Relaxed structures from a DFT study of interstitial O near the interface of Al2O3 on Si(001)

They can include metastable forms and reference structures, such as a clean host or a free molecule. Learned potentials proposed many of the starting structures, and made any amorphous part.

A periodic cell (Al54H4O94Si104, charge +1, net moment 1 μB), relaxed in r2SCAN:
256
Lattice="10.8885 0 0 0 10.8885 0 0.0498 0.3116 31.9149" pbc="T T T"
O 1.523 4.29 0.018
O 4.08 7.108 0.115
Si 8.173 2.359 0.287
Si 0.339 5.371 0.512
Si 5.128 5.909 0.528
Si 5.982 10.385 0.484
Si 7.744 8.756 0.633
Si 10.683 0.433 0.665
Si 2.594 3.199 0.676
Si 3.082 8.275 0.703
O 8.568 3.83 0.817
Si 6.835 1.288 1.828
Si 1.438 7.016 1.801
Si 6.825 6.972 1.843
Si 1.424 1.571 1.923
Si 9.664 4.385 1.941
Si 9.499 9.693 1.877
Si 4.121 4.346 1.985
Si 4.312 9.682 2.009
Si 5.546 2.854 3.137
Si 2.848 0.189 3.215
Si 8.246 5.692 3.249
Si 0.06 8.34 3.17
Si 8.216 0.142 3.331
Si 10.887 2.872 3.291
Si 2.724 5.676 3.303
Si 5.553 8.274 3.366
Si 6.885 4.239 4.536
Si 1.435 9.706 4.541
Si 4.169 1.569 4.582
Si 1.374 4.272 4.621
Si 9.592 7.037 4.618
Si 9.568 1.517 4.663
Si 4.118 6.972 4.67
Si 6.885 9.664 4.697
Si 2.775 2.904 5.95
Si 5.507 5.574 5.944
Si 0.079 0.149 5.955
Si 5.492 0.182 5.98
Si 8.208 2.907 5.977
Si 0.036 5.636 5.983
Si 8.253 8.34 6.042
Si 2.76 8.359 5.975
Si 1.421 1.525 7.315
Si 6.856 1.541 7.343
Si 4.137 4.249 7.314
Si 9.568 4.265 7.336
Si 6.856 6.944 7.328
Si 1.413 6.99 7.339
Si 4.122 9.706 7.335
Si 9.619 9.712 7.353
Si 2.759 0.162 8.704
Si 8.24 0.177 8.699
Si 0.044 2.881 8.685
Si 5.482 2.901 8.693
Si 2.789 5.613 8.682
Si 8.214 5.608 8.714
Si 0.064 8.345 8.714
Si 5.492 8.324 8.685
Si 4.125 1.529 10.028
Si 1.411 4.25 10.023
Si 9.572 6.999 10.045
Si 6.874 9.686 10.032
Si 9.578 1.532 10.086
Si 6.851 4.245 10.06
Si 4.143 6.96 10.064
Si 1.402 9.696 10.088
Si 5.524 0.191 11.366
Si 2.749 2.864 11.389
Si 8.179 2.876 11.447
Si 0.047 5.626 11.371
Si 5.537 5.623 11.447
Si 2.768 8.31 11.425
Si 8.216 8.335 11.442
Si 0.031 0.154 11.477
Si 4.166 4.186 12.696
Si 9.542 4.306 12.708
Si 4.186 9.703 12.673
Si 1.405 1.533 12.803
Si 6.829 1.498 12.833
Si 1.382 6.947 12.776
Si 6.906 6.976 12.849
Si 9.521 9.699 12.851
Si 2.817 5.528 14.018
Si 10.838 2.948 14.067
Si 5.53 8.434 14.112
Si 2.855 11.004 14.069
Si 5.447 2.87 14.184
Si 8.271 5.579 14.239
Si 10.878 8.284 14.172
Si 8.144 0.156 14.284
Si 4.155 6.975 15.255
Si 1.445 4.188 15.366
Si 1.434 9.684 15.365
Si 9.491 1.662 15.522
Si 6.83 4.199 15.544
Si 4.096 1.478 15.569
Si 9.597 6.948 15.679
Si 6.763 9.693 15.722
Si 0.445 0.599 16.428
Si 2.148 2.279 16.591
Si 2.675 8.145 16.624
Si 5.681 5.908 16.659
Si 0.519 5.806 16.764
Si 7.974 8.103 17.038
Si 5.581 0.435 17.121
Si 7.949 2.724 17.067
O 1.573 7.021 17.137
O 6.85 6.912 17.275
O 6.953 1.386 17.519
H 0.113 0.299 17.846
H 4.887 5.365 17.777
O 3.606 8.718 17.795
O 2.191 2.348 18.246
O 0.431 5.035 18.197
O 8.528 8.753 18.394
O 8.3 3.348 18.485
O 5.176 0.37 18.746
Al 1.608 0.844 19.304
Al 1.037 3.623 19.266
O 1.499 10.021 19.26
Al 7.015 0.87 19.438
Al 3.749 8.25 19.457
O 8.776 0.6 19.608
O 2.481 4.66 19.608
O 5.45 7.607 19.584
O 0.33 2.039 19.68
O 5.4 4.699 19.816
Al 1.159 6.044 19.77
O 7.921 5.604 19.864
Al 8.648 9.621 19.946
Al 6.257 6.143 20.045
O 2.254 7.466 19.985
O 10.694 7.207 20.093
Al 7.644 3.768 20.169
O 6.581 2.295 20.317
O 6.905 10.14 20.309
Al 0.865 8.778 20.352
Al 4.423 11.075 20.445
O 2.879 1.033 20.528
Al 9.826 1.583 20.641
Al 3.897 4.42 20.579
O 0.235 4.684 20.56
Al 9.133 6.61 20.716
O 4.286 9.376 20.711
O 10.182 9.629 20.799
Al 6.034 8.686 20.984
O 8.092 8.095 21.09
O 9.075 3.116 21.175
O 4.13 3.022 21.624
O 6.104 6.625 21.784
O 5.244 0.713 21.924
O 3.409 5.495 22
O 10.616 0.918 22.052
Al 2.785 1.926 22.061
Al 5.848 2.487 22.072
O 6.93 4.049 22.053
O 1.39 9.201 22.108
Al 10.451 4.412 22.156
O 9.086 5.669 22.242
O 1.5 3.143 22.337
Al 10.649 10.018 22.517
O 6.231 9.124 22.745
Al 4.655 6.457 22.759
O 7.372 1.658 22.909
Al 8.207 8.428 22.9
Al 6.681 10.918 22.924
Al 8.328 3.107 22.986
Al 2.173 4.649 22.973
O 0.722 5.61 23.048
Al 7.227 5.56 23.111
O 10.001 8.293 23.174
O 2.162 0.924 23.343
O 3.986 7.95 23.274
O 8.366 10.203 23.254
Al 2.434 8.762 23.417
Al 0.41 1.782 23.536
O 10.071 3.155 23.463
O 5.283 2.707 23.956
O 5.488 5.545 23.981
Al 10.907 6.986 23.954
O 7.657 7.129 23.97
O 10.769 10.796 24.247
O 7.949 4.331 24.318
Al 4.987 9.167 24.284
O 2.982 4.096 24.408
O 5.75 10.812 24.509
O 1.468 7.839 24.586
Al 4.742 4.182 24.698
O 3.219 9.783 24.689
Al 9.155 10.442 24.84
Al 2.146 0.431 25.092
Al 5.059 1.4 25.08
O 1.024 2.04 25.317
O 10.247 6.158 25.356
Al 8.874 5.051 25.597
O 5.713 8.269 25.65
O 3.438 1.571 25.712
Al 7.405 7.656 25.666
O 8.573 9.011 25.708
Al 2.3 3.156 25.856
O 8.574 0.569 26.174
Al 1.981 8.405 26.226
O 1.443 10.191 26.436
O 5.86 1.987 26.548
O 4.469 4.323 26.469
O 1.847 4.911 26.525
O 7.726 6.073 26.469
O 9.911 4.221 26.791
O 3.463 7.423 26.765
Al 0.281 5.716 26.911
Al 7.357 1.349 27.126
Al 3.381 5.686 27.062
O 0.781 7.492 27.206
Al 5.185 8.099 27.42
Al 8.236 9.737 27.368
Al 4.698 2.834 27.647
O 2.708 2.886 27.745
O 7.255 8.273 27.683
Al 0.411 10.834 27.738
O 7.979 2.687 28.02
Al 9.699 2.966 27.957
O 9.942 9.698 27.979
Al 7.609 6.568 28.199
O 7.062 10.893 28.209
O 10.62 1.498 28.322
O 5.656 6.538 28.282
O 4.682 9.427 28.36
Al 10.634 8.102 28.519
O 9.415 6.867 28.59
O 0.505 5.192 28.686
O 4.421 1.343 28.771
O 3.308 5.271 28.849
O 5.578 3.772 28.892
Al 1.904 4.18 28.907
O 1.794 10.922 28.931
Al 2.694 1.527 28.953
Al 5.456 10.749 29.108
O 7.939 5.179 29.33
Al 7.261 3.572 29.401
Al 4.998 5.377 29.413
Al 9.802 5.373 29.647
O 9.878 3.476 29.671
O 1.637 2.671 29.918
O 0.58 8.552 29.911
Al 10.838 2.041 30.155
Al 1.414 9.924 30.374
O 5.671 10.851 30.838
O 7.393 2.682 30.852
O 0.392 0.407 31.028
O 5.516 5.508 31.042
O 10.341 6 31.173
H 8.22 8.684 31.168
H 3.469 2.882 31.523
O 2.654 9.63 31.49
O 9.747 1.949 31.863

A periodic cell (Al54H4O94Si104, charge -2), relaxed in r2SCAN:
256
Lattice="10.8885 0 0 0 10.8885 0 0.0498 0.3116 31.9149" pbc="T T T"
O 1.512 4.202 0.073
O 4.067 7.101 0.131
Si 8.345 2.571 0.506
Si 0.323 5.32 0.481
O 8.175 5.613 0.466
Si 5.126 5.906 0.539
Si 5.988 10.43 0.519
Si 7.739 8.793 0.615
Si 10.724 0.451 0.738
Si 2.604 3.15 0.771
Si 3.082 8.252 0.767
Si 9.195 4.571 1.412
Si 7.181 6.642 1.411
Si 1.425 6.95 1.847
Si 6.883 1.336 1.859
Si 9.487 9.705 1.901
Si 1.425 1.567 2.041
Si 4.129 4.354 2.027
Si 4.352 9.657 2.062
Si 2.861 0.15 3.242
Si 5.539 2.845 3.176
Si 10.788 2.987 3.171
Si 0.043 8.315 3.18
Si 8.211 5.607 3.278
Si 5.679 8.166 3.259
Si 8.218 0.147 3.385
Si 2.732 5.661 3.37
Si 4.166 1.541 4.613
Si 9.619 1.561 4.632
Si 1.346 4.214 4.604
Si 6.862 4.214 4.597
Si 4.168 7.014 4.644
Si 9.584 6.976 4.61
Si 1.429 9.678 4.562
Si 6.851 9.617 4.675
Si 0.066 0.15 5.946
Si 5.514 0.158 5.987
Si 2.764 2.895 5.955
Si 8.22 2.877 5.988
Si 0.052 5.608 5.981
Si 5.486 5.581 5.96
Si 2.768 8.329 5.976
Si 8.245 8.314 6.019
Si 1.422 1.505 7.323
Si 4.132 4.235 7.326
Si 9.572 4.252 7.343
Si 6.861 6.929 7.338
Si 1.418 6.968 7.347
Si 4.124 9.689 7.338
Si 9.617 9.687 7.343
Si 6.865 1.519 7.361
Si 2.765 0.145 8.703
Si 8.246 0.15 8.701
Si 0.045 2.865 8.687
Si 5.489 2.892 8.695
Si 2.787 5.595 8.692
Si 8.219 5.594 8.717
Si 0.063 8.329 8.708
Si 5.493 8.31 8.686
Si 4.129 1.517 10.034
Si 1.409 4.235 10.036
Si 6.874 9.669 10.043
Si 9.58 1.513 10.092
Si 6.855 4.232 10.069
Si 4.147 6.944 10.072
Si 9.576 6.988 10.053
Si 1.403 9.68 10.09
Si 5.527 0.18 11.367
Si 2.751 2.85 11.388
Si 8.182 2.86 11.445
Si 0.048 5.616 11.376
Si 5.544 5.613 11.447
Si 2.768 8.297 11.422
Si 8.216 8.321 11.444
Si 0.036 0.142 11.476
Si 4.168 4.177 12.698
Si 9.544 4.292 12.717
Si 4.188 9.689 12.678
Si 1.409 1.52 12.813
Si 6.836 1.482 12.842
Si 1.387 6.935 12.786
Si 6.909 6.965 12.862
Si 9.525 9.682 12.856
Si 2.827 5.519 14.012
Si 10.845 2.94 14.064
Si 5.53 8.421 14.107
Si 2.857 10.99 14.067
Si 5.453 2.859 14.173
Si 8.275 5.568 14.238
Si 10.88 8.276 14.172
Si 8.153 0.145 14.286
Si 4.149 6.973 15.268
Si 1.445 4.194 15.369
Si 1.436 9.674 15.377
Si 9.498 1.658 15.534
Si 6.827 4.192 15.548
Si 4.099 1.472 15.568
Si 9.596 6.943 15.692
Si 6.764 9.679 15.728
Si 0.465 0.61 16.421
Si 2.16 2.289 16.578
Si 2.67 8.137 16.622
Si 5.683 5.901 16.651
Si 0.516 5.807 16.757
Si 7.968 8.094 17.037
Si 5.582 0.425 17.103
Si 7.95 2.724 17.055
O 1.573 7.014 17.181
O 6.848 6.896 17.312
O 6.955 1.38 17.529
H 4.882 5.364 17.769
O 3.588 8.724 17.805
H 0.159 0.329 17.855
O 2.189 2.359 18.248
O 0.423 5.036 18.204
O 8.514 8.743 18.41
O 8.283 3.344 18.489
O 5.177 0.372 18.747
Al 1.05 3.626 19.248
Al 1.6 0.851 19.279
O 1.5 10.024 19.288
Al 7.008 0.879 19.417
Al 3.728 8.265 19.459
O 8.77 0.604 19.614
O 2.492 4.67 19.596
O 5.43 7.618 19.594
O 0.329 2.05 19.683
Al 1.154 6.049 19.743
O 5.416 4.697 19.825
O 7.92 5.613 19.868
Al 8.638 9.627 19.943
Al 6.257 6.157 20.023
O 2.246 7.471 20.009
O 10.688 7.21 20.096
Al 7.626 3.774 20.154
O 6.573 2.293 20.32
O 6.899 10.151 20.322
Al 4.419 0.199 20.429
Al 0.855 8.781 20.362
O 2.874 1.043 20.518
Al 9.822 1.595 20.634
Al 3.901 4.424 20.571
O 0.257 4.686 20.566
Al 9.125 6.623 20.715
O 4.276 9.39 20.715
O 10.168 9.628 20.806
Al 6.021 8.697 20.984
O 8.082 8.1 21.099
O 9.067 3.128 21.169
O 4.125 3.028 21.625
O 6.098 6.627 21.776
O 5.228 0.721 21.925
O 10.609 0.926 22.047
O 6.924 4.054 22.05
O 3.407 5.499 21.992
Al 2.786 1.918 22.061
Al 5.844 2.492 22.069
Al 10.45 4.418 22.149
O 1.374 9.214 22.117
O 9.088 5.677 22.241
O 1.497 3.132 22.341
Al 10.629 10.03 22.523
Al 4.648 6.467 22.75
O 6.218 9.132 22.748
O 7.371 1.661 22.897
Al 8.201 8.437 22.907
Al 6.67 10.925 22.914
Al 8.323 3.114 22.976
Al 2.176 4.642 22.964
O 0.727 5.606 23.051
Al 7.218 5.569 23.104
O 9.993 8.294 23.176
O 8.361 10.215 23.24
O 2.164 0.913 23.346
O 3.974 7.96 23.267
Al 2.423 8.775 23.419
Al 0.413 1.788 23.535
O 10.066 3.159 23.455
O 5.304 2.713 23.959
O 5.48 5.556 23.972
Al 10.899 6.984 23.95
O 7.643 7.137 23.967
O 10.745 10.818 24.247
O 7.934 4.335 24.307
Al 4.975 9.178 24.286
O 3.006 4.068 24.377
O 5.742 10.823 24.505
O 1.455 7.85 24.578
Al 4.751 4.187 24.695
O 3.208 9.784 24.701
Al 9.127 10.488 24.843
Al 2.153 0.45 25.114
Al 5.085 1.418 25.101
O 1.044 2.055 25.303
O 10.219 6.138 25.332
Al 8.847 5.037 25.604
O 5.692 8.273 25.643
O 3.457 1.58 25.718
Al 7.387 7.668 25.669
O 8.53 9.047 25.678
Al 2.311 3.176 25.856
O 8.531 0.618 26.161
Al 1.97 8.426 26.224
O 1.848 4.947 26.413
O 4.468 4.347 26.461
O 7.705 6.078 26.456
O 1.442 10.212 26.461
O 5.888 2.037 26.554
O 9.869 4.18 26.775
O 3.452 7.443 26.762
Al 0.28 5.701 26.861
Al 3.35 5.701 27.04
Al 7.366 1.391 27.186
O 0.761 7.486 27.151
Al 5.175 8.113 27.426
Al 8.207 9.76 27.354
O 2.708 2.932 27.746
Al 4.718 2.871 27.663
O 7.245 8.279 27.651
Al 0.428 10.833 27.82
O 9.914 9.719 27.912
Al 9.702 2.987 28.032
O 7.982 2.671 28.163
Al 7.608 6.578 28.194
O 7.047 10.898 28.208
O 5.65 6.556 28.28
O 10.618 1.506 28.378
O 4.691 9.453 28.357
O 9.417 6.894 28.547
Al 10.621 8.13 28.454
O 0.505 5.162 28.585
O 4.435 1.377 28.757
O 3.284 5.298 28.818
O 5.598 3.799 28.905
Al 2.711 1.581 28.973
Al 1.894 4.203 28.974
O 1.845 10.973 28.954
Al 5.451 10.769 29.141
O 7.971 5.208 29.301
Al 4.968 5.399 29.408
Al 7.265 3.629 29.531
Al 9.834 5.425 29.639
O 9.93 3.531 29.717
O 0.627 8.689 29.748
O 1.653 2.696 29.935
Al 10.847 2.078 30.256
Al 1.452 9.977 30.411
O 5.671 10.921 30.853
O 5.4 5.463 31.033
O 10.671 6.112 30.978
O 0.434 0.436 31.072
O 7.51 2.956 31.068
H 8.28 8.98 31.108
O 2.643 9.582 31.527
H 3.465 2.825 31.601
O 9.815 1.986 31.902

A periodic cell (Al54H4O94Si104, charge -1, net moment 1 μB), relaxed in r2SCAN:
256
Lattice="10.8885 0 0 0 10.8885 0 0.0498 0.3116 31.9149" pbc="T T T"
O 1.516 4.289 0.018
O 4.08 7.107 0.116
Si 8.171 2.36 0.3
Si 0.338 5.377 0.527
Si 5.128 5.91 0.543
Si 5.982 10.39 0.5
Si 10.685 0.435 0.684
Si 2.588 3.205 0.699
Si 3.085 8.274 0.718
Si 7.742 8.761 0.654
O 8.581 3.834 0.804
Si 6.837 1.293 1.845
Si 1.439 7.02 1.817
Si 1.42 1.576 1.945
Si 6.823 6.975 1.862
Si 9.501 9.698 1.897
Si 4.121 4.35 2.001
Si 9.662 4.388 1.954
Si 4.312 9.686 2.022
Si 2.847 0.191 3.233
Si 5.545 2.858 3.156
Si 0.061 8.343 3.19
Si 10.877 2.878 3.308
Si 2.723 5.679 3.321
Si 8.246 5.694 3.264
Si 8.217 0.149 3.351
Si 5.55 8.279 3.385
Si 4.17 1.57 4.604
Si 6.886 4.242 4.559
Si 1.373 4.274 4.641
Si 9.592 7.037 4.638
Si 1.437 9.709 4.565
Si 9.567 1.522 4.691
Si 4.117 6.975 4.694
Si 6.885 9.667 4.718
Si 0.081 0.155 5.971
Si 5.494 0.186 5.995
Si 2.775 2.906 5.963
Si 8.206 2.912 5.996
Si 0.037 5.641 5.998
Si 5.508 5.578 5.959
Si 2.76 8.361 5.992
Si 8.255 8.343 6.055
Si 1.425 1.528 7.337
Si 4.139 4.25 7.331
Si 6.86 6.946 7.348
Si 6.856 1.542 7.366
Si 9.571 4.268 7.357
Si 1.415 6.992 7.36
Si 4.124 9.708 7.356
Si 9.623 9.714 7.372
Si 2.763 0.166 8.71
Si 8.245 0.18 8.705
Si 0.048 2.884 8.691
Si 5.481 2.904 8.7
Si 2.792 5.615 8.688
Si 8.217 5.613 8.72
Si 0.066 8.349 8.72
Si 5.495 8.326 8.689
Si 4.129 1.529 10.043
Si 1.417 4.251 10.037
Si 6.88 9.685 10.043
Si 9.585 1.534 10.098
Si 6.855 4.248 10.068
Si 4.149 6.96 10.073
Si 9.576 7.004 10.058
Si 1.406 9.699 10.1
Si 5.533 0.193 11.358
Si 2.751 2.863 11.384
Si 8.183 2.877 11.436
Si 0.054 5.634 11.364
Si 5.546 5.629 11.438
Si 2.77 8.31 11.415
Si 8.219 8.337 11.437
Si 0.04 0.161 11.474
Si 4.171 4.191 12.688
Si 9.545 4.312 12.703
Si 4.195 9.7 12.666
Si 1.412 1.537 12.813
Si 6.839 1.498 12.833
Si 1.388 6.95 12.779
Si 9.529 9.699 12.85
Si 6.914 6.978 12.854
Si 10.846 2.958 14.041
Si 2.827 5.532 13.992
Si 2.865 11.001 14.044
Si 5.535 8.431 14.089
Si 5.456 2.871 14.156
Si 8.279 5.585 14.22
Si 10.884 8.288 14.155
Si 8.155 0.164 14.269
Si 4.155 6.981 15.248
Si 1.448 4.202 15.349
Si 1.45 9.68 15.356
Si 4.104 1.481 15.548
Si 9.503 1.675 15.514
Si 6.834 4.203 15.529
Si 9.603 6.954 15.678
Si 6.771 9.689 15.706
Si 0.473 0.617 16.389
Si 2.16 2.293 16.545
Si 5.691 5.913 16.63
Si 2.677 8.141 16.604
Si 0.524 5.814 16.739
Si 7.956 2.732 17.031
Si 7.973 8.104 17.018
Si 5.593 0.433 17.074
O 1.581 7.02 17.171
O 6.849 6.91 17.3
O 6.964 1.387 17.508
H 4.893 5.374 17.75
H 0.166 0.332 17.826
O 3.594 8.726 17.791
O 2.184 2.363 18.218
O 0.428 5.043 18.19
O 8.512 8.75 18.397
O 8.286 3.341 18.473
O 5.196 0.37 18.723
Al 1.604 0.848 19.246
Al 1.06 3.622 19.221
O 1.497 10.022 19.279
Al 7.017 0.883 19.389
Al 3.727 8.266 19.444
O 8.779 0.605 19.597
O 2.501 4.668 19.578
O 5.428 7.612 19.599
O 0.344 2.048 19.683
Al 1.158 6.046 19.721
O 5.43 4.686 19.819
O 7.922 5.609 19.852
Al 8.645 9.635 19.926
Al 6.261 6.153 20.015
O 2.248 7.468 19.998
Al 7.623 3.771 20.13
O 10.689 7.205 20.082
O 6.579 2.285 20.312
Al 0.857 8.773 20.344
O 6.907 10.165 20.321
Al 4.433 0.203 20.4
O 2.886 1.045 20.484
Al 9.828 1.597 20.619
Al 3.907 4.418 20.553
O 0.276 4.677 20.557
Al 9.12 6.63 20.69
O 4.279 9.396 20.696
O 10.17 9.622 20.802
Al 6.021 8.712 20.961
O 8.076 8.101 21.082
O 9.067 3.13 21.156
O 4.13 3.027 21.612
O 6.112 6.598 21.778
O 5.22 0.72 21.918
O 10.593 0.924 22.05
Al 2.806 1.898 22.034
O 3.408 5.487 21.986
Al 5.846 2.486 22.054
O 6.925 4.042 22.052
Al 10.427 4.431 22.121
O 1.379 9.194 22.108
O 9.079 5.688 22.223
O 1.514 3.107 22.351
Al 10.648 10.022 22.509
Al 4.654 6.451 22.738
O 6.214 9.121 22.734
O 7.364 1.655 22.904
Al 2.167 4.636 22.948
Al 8.199 8.426 22.885
Al 6.666 10.917 22.904
Al 8.322 3.107 22.964
O 0.716 5.598 23.041
Al 7.218 5.562 23.089
O 9.991 8.29 23.173
O 2.17 0.897 23.32
O 3.979 7.943 23.263
O 8.349 10.198 23.259
O 10.068 3.174 23.435
Al 2.424 8.749 23.408
Al 0.431 1.822 23.487
Al 10.898 6.976 23.939
O 5.275 2.708 23.955
O 5.479 5.551 23.979
O 7.649 7.131 23.962
O 10.778 10.775 24.244
O 7.946 4.335 24.305
Al 4.978 9.16 24.273
O 2.976 4.105 24.4
O 5.726 10.81 24.494
O 1.46 7.823 24.577
Al 4.734 4.185 24.687
O 3.196 9.755 24.704
Al 9.158 10.436 24.833
Al 2.112 0.425 25.072
Al 5.041 1.398 25.072
O 1.018 2.051 25.281
O 10.241 6.153 25.349
Al 8.869 5.047 25.587
O 5.709 8.27 25.645
O 3.417 1.562 25.698
Al 7.401 7.654 25.655
O 8.571 9.007 25.708
Al 2.296 3.155 25.841
O 8.562 0.565 26.165
Al 1.983 8.413 26.207
O 1.429 10.196 26.439
O 5.846 1.978 26.545
O 4.465 4.32 26.463
O 1.844 4.91 26.517
O 7.723 6.073 26.463
O 9.905 4.215 26.785
O 3.461 7.421 26.763
Al 0.279 5.716 26.902
Al 7.348 1.348 27.122
Al 3.377 5.683 27.058
O 0.78 7.494 27.191
Al 5.184 8.099 27.418
Al 8.229 9.737 27.363
Al 4.693 2.836 27.648
O 2.705 2.886 27.74
O 7.249 8.271 27.681
Al 0.408 10.829 27.755
O 7.972 2.687 28.017
Al 9.694 2.965 27.961
O 9.932 9.696 27.975
Al 7.607 6.567 28.195
O 7.057 10.893 28.206
O 10.611 1.494 28.326
O 5.651 6.536 28.278
O 4.686 9.431 28.355
Al 10.632 8.102 28.506
O 9.415 6.867 28.582
O 0.503 5.194 28.677
O 4.417 1.345 28.773
O 3.305 5.269 28.845
O 5.576 3.776 28.89
Al 1.899 4.181 28.914
O 1.796 10.924 28.935
Al 2.689 1.531 28.957
Al 5.455 10.75 29.12
O 7.939 5.18 29.324
Al 7.259 3.573 29.408
Al 4.994 5.381 29.421
O 9.877 3.48 29.667
Al 9.804 5.377 29.653
O 1.627 2.672 29.91
O 0.585 8.565 29.887
Al 10.828 2.042 30.176
Al 1.416 9.927 30.387
O 5.675 10.853 30.844
O 7.399 2.683 30.853
O 0.399 0.409 31.037
O 5.515 5.515 31.044
O 10.355 6.007 31.169
H 8.215 8.694 31.185
H 3.453 2.888 31.533
O 2.662 9.615 31.483
O 9.747 1.944 31.854
